| crystal | case | method | remark | hafnium 4f7/2 core-electron binding energy shift (ΔCEBE) from the same level in the substrate [eV] |
|---|---|---|---|---|
| amorphous HfO2 with 6.7 OH per nm² | surface Hf atom (bonded to 6 O, and to Se of the adsorbate; 3.3 Å below the adsorbate-free surface's top heavy atom) beside intact adsorbed H2Se, coverage 0.84 per nm² | HSE06 ΔSCF on r²SCAN+rVV10 geometries | its lab check passed, but had no case like this; one small patch, and a learned potential made the glass; less sure for a transition metal in a compound | 0.25 |